Calculated properties

compound & space group & system & functional & remark & result \\
\hline
non-crystalline Ga-Zn oxide of metal composition Ga:Zn = 1:5 & - & O atom (of a hydroxyl; neighbours Zn at 2.02 Å (which has 4 O), Zn at 2.06 Å (5 O), Zn at 2.06 Å (4 O); H at 0.975 Å; 0.97 Å from the defect) at interstitial H (charge +1; as a hydroxyl; nearest metals Zn at 2.4 Å, Zn at 2.4 Å, Zn at 2.5 Å, Zn at 2.6 Å and Zn at 2.8 Å) & r2SCAN meta-GGA & such values missed their lab check; a learned potential made the glass; includes a lasting rearrangement of the glass & nuclear quadrupole coupling constant C_Q of ¹⁷O -5.96 MHz; ηQ 0.17 \\
clean hexagonal La₂O₃(0001) surface after substitution of 0.8 O nm⁻² by 2 Cl each & - & A = 1.20 nm² per surface cell & HSE06//r²SCAN+rVV10 & - & vacuum level shift relative to the unmodified surface, referenced to the electrostatic potential deep in the slab 0.66 eV \\
rock salt magnesium oxide & - & sodium-on-magnesium substitution, charge 0, spin 1/2, about Cs symmetry, nucleus: Mg with 6 O at 2.02 to 2.13 Å, 2.13 Å from the atom with the most spin & HSE06 hybrid DFT & HSE06, which gave the structure, may spread the hole too far; its structure isn't quite that of the measured centre & ²⁵Mg quadrupolar coupling constant CQ 2.46 MHz; quadrupolar asymmetry parameter ηQ 0.04; Voronoi atomic spin population ρ 0.002 electrons; l = 0 projected spin population in the atom's PAW sphere -0.003 electrons; atomic d spin population ρd (PAW sphere) 0.002 electrons \\
elementary step SiFN(CH₃)₂* → SiN(CH₃)₂* + F* at the Si/Ti-terminated (0001) surface of Ti₅Si₃ & - & - & harmonic transition-state theory on rev-vdW-DF2 & this method missed its lab check on barriers; the program warned about an electronic state; the barrier may be too low, as DFT didn't follow the whole path & log10(kf/s⁻¹) at 200 °C 9.9; log10(kf/s⁻¹) at 300 °C 10.4; log10(kf/s⁻¹) at 400 °C 10.8; log10 of the reverse rate coefficient in s⁻¹ per surface site at 300 °C, for unit coverages of the reacting species 3.7 \\
interstitial O in amorphous In-Ga oxide (In:Ga = 1:5) & - & at a site where it rests at charge 0 as a peroxide ion, with O bonded to Ga at 1.86 Å, Ga at 2.35 Å, and O bonded to Ga at 2.04 Å, Ga at 2.19 Å, In at 2.32 Å, Fermi level at the conduction band minimum, against ½O2 & r2SCAN meta-GGA & a learned potential made the glass; not checked against measurements, and a related check on crystals missed; one site in one model; includes a lasting rearrangement of the glass & energy required to form the defect in charge state 0 0.61 eV; energy required to form the defect in charge state -2 -1.71 eV \\
interstitial Al at the Σ5 (210)[001] symmetric tilt grain boundary in rock-salt TiN & - & solute coverage of one atom per 0.80 nm² & r2SCAN meta-GGA & not checked against measurements & lowest segregation energy relative to an interstitial site in bulk TiN (negative = favored) -7.36 eV \\
beta-gallium oxide & C2/m & osmium-on-gallium substitution, charge +2, spin 3/2, on the Ga site with 6 O at a mean 2.00 Å, about Cs symmetry, nucleus: Ga with 6 O at 1.90 to 2.19 Å, 3.14 Å from the atom with the most spin, mean of 2 alike & PBEsol on HSE06 geometries & the isotropic part lacks core polarization & ⁶⁹Ga isotropic hyperfine coupling 43.2 MHz; dipolar hyperfine coupling T(⁶⁹Ga) (A∥ = A_iso + 2T) 1.84 MHz \\
corundum (alumina) & - & platinum-on-aluminum substitution, N↑ − N↓ equivalent to 2 μB at q = -1 and 1 μB at q = -2 & HISS & one charge is never the lowest (negative U); such values missed their lab check & vertical transition energy for radiative electron capture, initial charge state -1 0.76 eV; vertical absorption energy for exciting an electron from the defect at charge -2 to the conduction band 4.94 eV; vertical emission energy for radiative hole capture at charge state -2 4.50 eV; vertical photoionisation energy for hole release from charge state -1 8.68 eV \\